Calculated properties

strontium digallide (P6/mmm, no. 191), +1.6% uniaxial deformation along [1-100] by PET-OMAD-S (machine-learned potential) => wavenumber of the lowest-lying optical phonon at the Brillouin zone centre (negative if imaginary) 78.96 1/cm
Sb1 Sc1 Se1 Te2 (P2_1/m, no. 11), -1.5% biaxial strain parallel to (001) by PBE+D3(BJ) => mean atomic volume 28.3 A^3/atom
ordered In0.25Ga0.75Te (P3m1, no. 156), +1.5% biaxial strain parallel to (0001) by PBE+D3(BJ) => unit-cell parameter a 4.191 Å, lattice parameter c 16.77 Å, density 5.433 g cm⁻³, nearest-neighbor distance averaged over all atoms 2.639 Å, shortest bond length from In to its first coordination sphere 2.619 Å, maximum distance from In to its first-shell neighbors 2.831 Å
Al1 As1 B1 N1 (P3m1, no. 156) by SevenNet-0 (machine-learned potential) => mean atomic volume 12.6 A^3/atom
molybdenum(IV) oxide, two-dimensional crystal, biaxial in-plane strain ε = +2% by hybrid DFT (HSE06) => CBM depth below vacuum 6.06 eV
Al8 Cu4 La1 (I4/mmm, no. 139) by PET-MAD-S 1.6 (machine-learned potential) => bulk modulus 86 GPa
Hf1 O4 W1 (P2_1, no. 4), (001)-plane biaxial strain: +3%, cell clamped out of plane by PET-MAD-S 1.6 (machine-learned potential) => energy relative to the unstrained structure 29.56 meV/atom, mean biaxial stress (tension positive) 13.61 GPa
Cd1 Mn1 Se2 (Cm, no. 8), uniaxially strained by +2.25% along [001], zero transverse strain by PBE0 => calculated energy band gap 2.79 eV
Al2 In1 N3 (Immm, no. 71) by GW (G0W0@PBE) => calculated direct gap E_g,dir 3.659 eV
MgCdZn2S4 (P3m1), P3m1 order with 10% unlike pairs by HSE06@PBE => calculated energy band gap 2.55 eV
GeSi3O8 (P321), P321 order with 50% unlike pairs by DFT-PBE => formation energy from the elements -2.49 eV/atom
Al1 Ga5 P6 (Cm, no. 8) by HSE06@PBE => calculated energy band gap 2.33 eV